Simulation summary

formula	case	functional	remark	result
splitting of Mo(PF$_2$)(PF$_3$)$_3$* into co-products Mo(PF$_2$)(PF$_3$)$_2$* and PF$_3$* on the (110) face of molybdenum	-	harmonic transition-state theory on RPBE//rev-vdW-DF2	no saddle, as the path falls straight to the products	log10 of the forward rate coefficient in s⁻¹ at 200 °C 13.0; log10 of the forward rate coefficient in s⁻¹ at 300 °C 13.1; log10 of the forward rate coefficient in s⁻¹ at 400 °C 13.1; log10 of the reverse rate constant in s⁻¹ at 300 °C, per site at unit coverages 8.9
splitting of the cyclic adsorbate CH$_2$CH$_2$CHCHCH into adsorbed CpH and one hydrogen adatom on the aluminum-terminated (110) facet of Al$_3$Ta	-	harmonic transition-state theory on RPBE//rev-vdW-DF2	-	log10 of the forward rate coefficient in s⁻¹ at 200 °C 0.1; log10 of the forward rate coefficient in s⁻¹ at 300 °C 2.4; log10 of the forward rate coefficient in s⁻¹ at 400 °C 4.0; log10 of the reverse rate constant in s⁻¹ at 300 °C, per site at unit coverages 8.8
*CH$_2$C(O)CHNCH$_2$O → *CH$_2$C(O)CHNCHO + *H over Cu(111)	-	harmonic transition-state theory on rev-vdW-DF2	this method missed its lab check on barriers	log10 of the forward rate coefficient in s⁻¹ at 200 °C 4.5; log10 of the forward rate coefficient in s⁻¹ at 300 °C 6.0; log10 of the forward rate coefficient in s⁻¹ at 400 °C 7.0; log10 of the reverse rate constant in s⁻¹ at 300 °C, per site at unit coverages 4.3
CH$_3$CH(a) → CH$_3$(a) + CH(a), CoSi(100), Co/Si termination	-	harmonic transition-state theory on optB88-vdW//rev-vdW-DF2	the same calculation in rev-vdW-DF2 missed its lab check on barriers	log10 of the forward rate coefficient in s⁻¹ at 200 °C 1.6; log10 of the forward rate coefficient in s⁻¹ at 300 °C 3.7; log10 of the forward rate coefficient in s⁻¹ at 400 °C 5.2; log10 of the reverse rate constant in s⁻¹ at 300 °C, per site at unit coverages 4.1
the reaction Co(CH2CHCH2)* + O* → Co* + CH2CHCH2O* on Co(0001)	-	harmonic transition-state theory on optB88-vdW//rev-vdW-DF2	the same calculation in rev-vdW-DF2 missed its lab check on barriers; the saddle is only one stage's, and another may be higher; DFT didn't follow the whole path	log10 of the forward reaction rate per site in s⁻¹ at unit coverages and 200 °C -3.8; log10 of the forward reaction rate per site in s⁻¹ at unit coverages and 300 °C -0.9; log10 of the forward reaction rate per site in s⁻¹ at unit coverages and 400 °C 1.2; log10 of the reverse rate constant in s⁻¹ at 300 °C, per site at unit coverages 5.6
the reaction RhCl(PF3)2* + AlH2* → Rh(PF3)2* + AlH2Cl* on Rh(111)	-	harmonic transition-state theory on r2SCAN+rVV10//rev-vdW-DF2	the same calculation in rev-vdW-DF2 missed its lab check on barriers; a bond is so stretched that an adsorbate may be little more than its pieces; the slab's lower magnetic state isn't used	log10 of the forward reaction rate per site in s⁻¹ at unit coverages and 200 °C 9.2; log10 of the forward reaction rate per site in s⁻¹ at unit coverages and 300 °C 9.8; log10 of the forward reaction rate per site in s⁻¹ at unit coverages and 400 °C 10.3; log10 of the reverse rate constant in s⁻¹ at 300 °C, per site at unit coverages 3.5
TiF$_4$(ads) → TiF$_3$(ads) + F(ads) on Si-terminated C54-phase TiSi$_2$(111)	-	harmonic transition-state theory on r2SCAN+rVV10//rev-vdW-DF2	the same calculation in rev-vdW-DF2 missed its lab check on barriers; an earlier saddle may be higher	log10 of the forward rate coefficient in s⁻¹ at 200 °C 9.9; log10 of the forward rate coefficient in s⁻¹ at 300 °C 10.1; log10 of the forward rate coefficient in s⁻¹ at 400 °C 10.3; log10 of the reverse rate constant in s⁻¹ at 300 °C, per site at unit coverages 8.6; log10 of the probability of reaction per surface impingement from the gas at 300 °C -2.6
reaction HI* → H* + I* on Si-terminated HfSi(210) (axes b < c < a)	-	harmonic transition-state theory on RPBE//rev-vdW-DF2	the saddle is mainly another motion than the bond's breaking	log10 of the forward rate coefficient in s⁻¹ at 200 °C 12.1; log10 of the forward rate coefficient in s⁻¹ at 300 °C 12.3; log10 of the forward rate coefficient in s⁻¹ at 400 °C 12.4; log10 of the reverse rate constant in s⁻¹ at 300 °C, per site at unit coverages 1.8; log10 of the probability of reaction per surface impingement from the gas at 300 °C -0.7
the reaction CHCHCH* → C2H2* + CH* on Al/Rh-terminated RhAl(110)	-	harmonic transition-state theory on RPBE//rev-vdW-DF2	the saddle has no imaginary mode on a rigid slab; the barrier may be too low, as DFT didn't follow the whole path	log10 of the forward rate coefficient in s⁻¹ at 200 °C 0.2; log10 of the forward rate coefficient in s⁻¹ at 300 °C 2.5; log10 of the forward rate coefficient in s⁻¹ at 400 °C 4.1; log10 of the reverse rate constant in s⁻¹ at 300 °C, per site at unit coverages 3.4
reaction Sc(Me-amd)2* + H* → Sc(Me-amd)* + HMe-amd* on Al/Sc-terminated Al3Sc(111)	HMe-amd: N,N'-dimethylacetamidine, Me-amd: N,N'-dimethylacetamidinate	harmonic transition-state theory on optB88-vdW//rev-vdW-DF2	the same calculation in rev-vdW-DF2 missed its lab check on barriers	log10 of the forward reaction rate per site in s⁻¹ at unit coverages and 200 °C -10.9; log10 of the forward reaction rate per site in s⁻¹ at unit coverages and 300 °C -6.8; log10 of the forward reaction rate per site in s⁻¹ at unit coverages and 400 °C -3.9; log10 of the reverse rate constant in s⁻¹ at 300 °C, per site at unit coverages 6.5
elementary step CCCCC* → CCCC* + C* on the Ni termination of δ-Ni$_2$Si(100) in the b < a < c cell setting	-	harmonic transition-state theory on RPBE//rev-vdW-DF2	-	log10 of the forward rate coefficient in s⁻¹ at 200 °C -2.5; log10 of the forward rate coefficient in s⁻¹ at 300 °C 0.2; log10 of the forward rate coefficient in s⁻¹ at 400 °C 2.1; log10 of the reverse rate constant in s⁻¹ at 300 °C, per site at unit coverages 5.5
NH$_2$* + O* → NH* + OH* step on the (0001) surface of Ru	-	harmonic transition-state theory on optB88-vdW//rev-vdW-DF2	the same calculation in rev-vdW-DF2 missed its lab check on barriers	log10 of the forward reaction rate per site in s⁻¹ at unit coverages and 200 °C -0.1; log10 of the forward reaction rate per site in s⁻¹ at unit coverages and 300 °C 2.3; log10 of the forward reaction rate per site in s⁻¹ at unit coverages and 400 °C 3.9; log10 of the reverse rate constant in s⁻¹ at 300 °C, per site at unit coverages 2.4
CCCC* dissociation to 2 C2* on the Si termination of NiSi$_2$(111)	-	harmonic transition-state theory on RPBE//rev-vdW-DF2	the surface itself rearranges	log10 of the forward rate coefficient in s⁻¹ at 200 °C 5.6; log10 of the forward rate coefficient in s⁻¹ at 300 °C 7.0; log10 of the forward rate coefficient in s⁻¹ at 400 °C 8.0; log10 of the reverse rate constant in s⁻¹ at 300 °C, per site at unit coverages 8.1
the reaction CH3C(CH2)CH3* → CH3C(CH)CH3* + H* on Ir(111)	-	harmonic transition-state theory on r2SCAN+rVV10//rev-vdW-DF2	the same calculation in rev-vdW-DF2 missed its lab check on barriers	log10 of the forward rate coefficient in s⁻¹ at 200 °C 12.0; log10 of the forward rate coefficient in s⁻¹ at 300 °C 12.2; log10 of the forward rate coefficient in s⁻¹ at 400 °C 12.2; log10 of the reverse rate constant in s⁻¹ at 300 °C, per site at unit coverages 8.4; log10 of the probability of reaction per surface impingement from the gas at 300 °C 0.0
decomposition of adsorbed Ta(NH$_2$)Cl$_5$ to adsorbed Ta(NH)Cl$_5$ and adsorbed H on the nitrogen-terminated (10$\bar{1}$1) face of ε-TaN	-	harmonic transition-state theory on optB88-vdW//rev-vdW-DF2	the same calculation in rev-vdW-DF2 missed its lab check on barriers	log10 of the forward rate coefficient in s⁻¹ at 200 °C 8.7; log10 of the forward rate coefficient in s⁻¹ at 300 °C 9.4; log10 of the forward rate coefficient in s⁻¹ at 400 °C 10.0; log10 of the reverse rate constant in s⁻¹ at 300 °C, per site at unit coverages -7.1
CH$_3$CHCHC(CH$_3$)O* → CH$_3$CCHC(CH$_3$)O* + H* on Al/Ni-terminated NiAl(110)	-	harmonic transition-state theory on RPBE//rev-vdW-DF2	the reactant is unbound in this method, so this means little	log10 of the forward rate coefficient in s⁻¹ at 200 °C 5.7; log10 of the forward rate coefficient in s⁻¹ at 300 °C 7.1; log10 of the forward rate coefficient in s⁻¹ at 400 °C 8.1